First-principles data

Task: estimate the SevenNet-0 (machine-learned potential) result for BaHSeI [P6_3mc].
Answer: modulus of rigidity (Hill average) 3.00 GPa, Young's modulus (Voigt–Reuss–Hill average) 8.43 GPa, single-crystal elastic constant C11 22.34 GPa, single-crystal elastic constant C12 15.67 GPa, single-crystal elastic constant C13 10.90 GPa and single-crystal elastic constant C33 18.63 GPa